a-Si3N4 with an areal density of 4.3 per nm² for NH2 and 4.3 per nm² for NH, GeCl4 adsorbed, surface cell area 1.16 nm² / transition-state theory on ωB97M-V//r²SCAN+rVV10 (remark: not checked against measurements; includes a surface proton's move; one patch of a glass that a learned potential made; the slab has a lower form) / Arrhenius activation energy of molecular desorption (250 °C) 0.98 eV / log10 of the rate constant of molecular desorption in s⁻¹ (150 °C) 5.2 / log10 of the rate constant of molecular desorption in s⁻¹ (250 °C) 7.5 / log10 of the rate constant of molecular desorption in s⁻¹ (350 °C) 9.0 / log10 of the rate constant of molecular desorption in s⁻¹ (450 °C) 10.1
a-Al2O3 with an OH site density of 7.2 sites/nm², MoO2Br2 adsorbed on a full inhibitor layer of aniline (bound by aniline + OH* → C6H6N* + H2O; 4.5 per nm²), less one molecule per cell,, surface cell area 1.11 nm² / transition-state theory on HSE06-D3(BJ)//r²SCAN+rVV10 (remark: not checked against measurements; one patch of a glass that a learned potential made; the slab has a lower form; with estimated vibrations) / Arrhenius activation energy of molecular desorption (400 °C) 0.91 eV / log10 of the rate constant of molecular desorption in s⁻¹ (250 °C) 9.2 / log10 of the rate constant of molecular desorption in s⁻¹ (400 °C) 11.2 / log10 of the rate constant of molecular desorption in s⁻¹ (550 °C) 12.4